[ωB97X-D3(BJ)] the gas-phase protolysis SnCl4 + PH3 → Sn(PH2)Cl3 + HCl: Sn-P distance (new bond in the first product) = 2.45 Å, Sn-P Mayer bond order (new bond in the first product) = 1.02, Hirshfeld charge on the Sn in the first product = 0.48 e, H-Cl distance (new bond in the second product) = 1.28 Å, H-Cl Mayer bond order (new bond in the second product) = 0.99